Simulation summary

Compound	System	Theory	Remark	Result
H diffusion along the coincidence interface of Ru(0001) with Ti(0001)	commensurate 16:13 supercell, rotated 13.9°, with Ti strained 2.2%/2.2%	RPBE	the same calculation in r2SCAN missed its lab check; an idealized interface; the defect probably lies lower away from the interface	Em of interstitial H along [2-1-10] 0.43 eV; Em of interstitial H along [01-10] 0.43 eV
H diffusion along the Σ5 (310)[001] symmetric tilt grain boundary in bcc Mo	-	RPBE	the same calculation in r2SCAN missed its lab check	Em of interstitial H along [001] 0.39 eV; Em of interstitial H along [1-30] 0.42 eV
boundary diffusion of H in fcc Au along the Σ11 (113)[1-10] symmetric tilt boundary	-	PBEsol	the same calculation in r2SCAN missed its lab check	Em of interstitial H along [1-10] 0.14 eV; Em of interstitial H along [33-2] 0.22 eV